First-principles data

Crystal  Space group  Case  Functional  Remark  Electron band mass [m₀]
Cu2InAlSe4  P-3m1  -  PBEsol+D3  -  0.30
ordered Ga0.5Al0.5Sb  P3m1  -  r²SCAN  -  0.12
ScGaO3  R32  at the lattice parameters of ScAlO3  GGA-PBEsol  -  0.50
AuCu3OS  R3m  -  PBE+U+D3  doubtful: it relaxed to a cell whose proportions differ from the given one's by over 8%  0.58